Calculated properties

Ti(HBr)(NH2)/TiN(100) with mixed N/Ti termination / rev-vdW-DF2 (remark: some starts fell apart, so it may be short-lived) / shortest Ti–N bond length between adsorbate and surface 1.90 Å / shortest Ti(adsorbate)–Ti(surface) bond length 2.84 Å / shortest N–Ti bond length between adsorbate and surface 2.22 Å / intramolecular Ti–Br bond length of the adsorbed species 2.50 Å / intramolecular Br–H bond length of the adsorbed species 1.69 Å / intramolecular Ti–N bond length of the adsorbed species 2.02 Å